Computed values

In2GaAlO6 in P-6m2 by GGA-PBEsol → computed minimum direct band gap 2.107 eV
SnSiO4 in P21, +2.4% uniaxial strain along [100] by rigid-ion Morse (force field) (remark: doubtful: it relaxed to a cell whose proportions differ from the given one's by over 8%) → elastic strain energy 0.973 meV/atom, stress along the uniaxial loading direction (positive for tension) 0.821 GPa